r2SCAN with semicore states run on amorphous oxide with a metal composition of In:Ga:Zn = 2:1:3, In atom (bonded to 5 O at 2.08 to 2.37 Å), pristine, quenched model 2 (remark: such values missed their lab check, which had only other elements; a learned potential made the glass) finished: QCC C_Q for In-115 = -267 MHz
rev-vdW-DF2 run on loss of one F atom from adsorbed CH3F to the Rh(211) surface, leaving CH3* and F* finished: length of the breaking C-F bond in the transition state = 1.91 Å, magnitude of the imaginary vibrational wavenumber at the saddle point, slab kept rigid = 507 cm⁻¹, net Bader charge on the adsorbate in the activated complex = -0.27 e, ZPE correction to the forward barrier = -0.14 eV
PBEsol run on t-phase Hf0.5Zr0.5O2 (P42/nmc) with 6.25% Sc (cation-site basis) and 1.56% compensating O vacancies (O-site basis), epitaxial constraint: polar phase (111), biaxial strain +2%, orientation of lowest energy for this phase, 1 SQS, Hf15Zr15Sc2O63 (remark: not checked against measurements; the tetragonal cell is distorted, and is tetragonal only on average) finished: shortest pseudocubic lattice parameter = 5.079 Å, second-longest pseudocubic lattice parameter = 5.101 Å, longest pseudocubic lattice parameter = 5.190 Å
r2SCAN+rVV10 run on Pca2_1 ZrO2 (100) slab in vacuum (6 cation layers), clean slab at -1.5% equibiaxial strain, polar axis along [001] (remark: not checked against measurements) finished: mean d(M–O_2c) at the surface = 2.01 Å, average net atomic charge (Bader) of surface oxygen with 2 cation neighbors = -1.27 e, mean d(M–O_3c) at the surface = 2.08 Å, average net atomic charge (Bader) of surface oxygen with 3 cation neighbors = -1.31 e, mean d(M–O_4c) at the surface = 2.23 Å, average net atomic charge (Bader) of surface oxygen with 4 cation neighbors = -1.35 e